compound  system  method  remark  quadrupole coupling C_Q of ¹⁷O [MHz]
amorphous In-Ga-Zn oxide (In:Ga:Zn = 4:2:3)  O atom (bonded to 1 In, 1 Ga and 1 Zn at 1.80 to 2.14 Å), defect-free, quenched sample 1  HSE06 on r2SCAN geometries  such values missed their lab check; a learned potential made the glass  -3.54